Simulation summary

Crystal & System & Theory & Remark & Result \\
\hline
a-In–Ga–Zn–O with cation ratio In:Ga:Zn = 1:1:2 & O atom (neighbours Zn at 2.00 Å (which has 5 O), Zn at 2.05 Å (4 O), In at 2.10 Å (5 O), In at 2.12 Å (5 O); H at 2.23 Å; 2.23 Å from the defect) at interstitial H (charge -1; as H on metal; nearest metals Ga at 1.6 Å, Zn at 1.9 Å, Zn at 2.3 Å, In at 3.0 Å and Zn at 3.2 Å) & LAK on r2SCAN geometries & such values missed their lab check; a learned potential made the glass; usually not the lowest form at this charge; includes a lasting rearrangement of the glass & quadrupole coupling C_Q of ¹⁷O 3.03 MHz; field-gradient asymmetry η 0.38 \\
a-In–Ga–Zn–O with cation ratio In:Ga:Zn = 3:1:2 & O atom (bonded to 1 In and 3 Zn; 3.48 Å from the defect) at an O vacancy (charge 0; the missing O was bonded to 3 In; nearest metals In at 1.3 Å, In at 1.9 Å, In at 2.6 Å, In at 3.6 Å and Zn at 3.8 Å) & LAK on r2SCAN geometries & such values missed their lab check; a learned potential made the glass & quadrupole coupling C_Q of ¹⁷O 1.33 MHz \\
a-InGaZnO₄ (low density, 4.75 g/cc) & O atom (bonded to 2 In, 1 Ga and 1 Zn; 3.00 Å from the defect) at interstitial H (charge -1; as H on metal; nearest metals Ga at 1.7 Å, Zn at 1.7 Å, Zn at 3.4 Å, In at 3.6 Å and Zn at 3.6 Å) & HSE06 on r2SCAN geometries & such values missed their lab check; a learned potential made the glass; usually not the lowest form at this charge & quadrupole coupling C_Q of ¹⁷O 2.05 MHz \\
a-In–Ga–Zn–O with cation ratio In:Ga:Zn = 5:1:6 & O atom (bonded to 4 Zn; 3.30 Å from the defect) at interstitial H (charge +1; as a hydroxyl; nearest metals Zn at 2.6 Å, Ga at 2.7 Å, Zn at 2.8 Å, Zn at 2.8 Å and In at 2.9 Å) & LAK on r2SCAN geometries & such values missed their lab check; a learned potential made the glass & quadrupole coupling C_Q of ¹⁷O -1.13 MHz \\
a-In–Ga–Zn–O with cation ratio In:Ga:Zn = 5:1:3 & O atom (bonded to 3 In; 2.97 Å from the defect) at an O vacancy (charge +2; the missing O was bonded to 3 In and 1 Zn; nearest metals In at 2.3 Å, In at 2.3 Å, Zn at 2.6 Å, In at 2.6 Å and In at 3.7 Å) & DFT-r2SCAN & such values missed their lab check; a learned potential made the glass & quadrupole coupling C_Q of ¹⁷O 5.20 MHz; field-gradient asymmetry η 0.59 \\
a-In–Ga–Zn–O with cation ratio In:Ga:Zn = 3:1:1 & O atom (bonded to 3 In and 1 Zn; 2.89 Å from the defect) at interstitial H (charge -1; as H on metal; nearest metals Zn at 1.7 Å, In at 1.9 Å, Zn at 2.5 Å, Ga at 3.0 Å and In at 3.1 Å) & LAK on r2SCAN geometries & such values missed their lab check; a learned potential made the glass; usually not the lowest form at this charge & quadrupole coupling C_Q of ¹⁷O 3.48 MHz \\
amorphous indium-gallium oxide (1:1 In:Ga) & O atom (neighbours Ga at 1.84 Å (which has 4 O), In at 2.08 Å (6 O), In at 2.10 Å (5 O); 2.47 Å from the defect) at an O vacancy (charge 0; the missing O was bonded to 3 In and 1 Ga; nearest metals Ga at 1.7 Å, In at 2.0 Å, In at 2.5 Å, In at 2.7 Å and In at 3.2 Å) & DFT-r2SCAN & such values missed their lab check; a learned potential made the glass; it may ionize in a larger cell & quadrupole coupling C_Q of ¹⁷O 5.32 MHz; field-gradient asymmetry η 0.24 \\
a-In–Ga–Zn–O with cation ratio In:Ga:Zn = 2:1:1 & O atom (bonded to 4 In at 2.13 to 2.22 Å), melt-quench model no. 4, without defects & DFT-r2SCAN & such values missed their lab check; a learned potential made the glass & quadrupole coupling C_Q of ¹⁷O 1.41 MHz; field-gradient asymmetry η 0.81 \\
a-In–Ga–Zn–O with cation ratio In:Ga:Zn = 1:3:2 & O atom (bonded to 3 Ga; 2.95 Å from the defect) at an O vacancy (charge 0; the missing O was bonded to 1 Ga and 3 Zn; nearest metals Zn at 1.4 Å, Ga at 1.6 Å, Zn at 2.0 Å, Zn at 2.0 Å and Ga at 3.1 Å) & LAK on r2SCAN geometries & such values missed their lab check; a learned potential made the glass & quadrupole coupling C_Q of ¹⁷O 4.32 MHz \\
am-In₂O₃ & O atom (bonded to 4 In; 3.62 Å from the defect) at interstitial H (charge +1; as a hydroxyl; nearest metals In at 2.7 Å, In at 2.7 Å, In at 2.8 Å, In at 3.1 Å and In at 3.3 Å) & LAK on r2SCAN geometries & such values missed their lab check; a learned potential made the glass; includes a lasting rearrangement of the glass & quadrupole coupling C_Q of ¹⁷O -2.15 MHz \\
amorphous In-Ga-Zn oxide (In:Ga:Zn = 2:3:1) & O atom (bonded to 3 In and 1 Zn; 3.65 Å from the defect) at interstitial H (charge +1; as a hydroxyl; nearest metals In at 2.7 Å, In at 2.8 Å, In at 2.9 Å, In at 2.9 Å and In at 3.0 Å) & DFT-r2SCAN & such values missed their lab check; a learned potential made the glass & quadrupole coupling C_Q of ¹⁷O -2.14 MHz; field-gradient asymmetry η 0.01 \\
a-In–Ga–Zn–O with cation ratio In:Ga:Zn = 1:2:1 & O atom (of a hydroxyl; neighbours Zn at 1.91 Å (which has 5 O), Ga at 2.02 Å (5 O); H at 0.967 Å; 0.97 Å from the defect) at interstitial H (charge -1; as a hydroxyl; nearest metals Zn at 2.3 Å, Ga at 2.4 Å, Zn at 2.9 Å, In at 2.9 Å and Ga at 3.0 Å) & DFT-r2SCAN & such values missed their lab check; a learned potential made the glass; metals trap two of the electrons, and in HSE06 such forms are almost never as stable as charge +1; includes a lasting rearrangement of the glass & quadrupole coupling C_Q of ¹⁷O -7.23 MHz; field-gradient asymmetry η 0.59 \\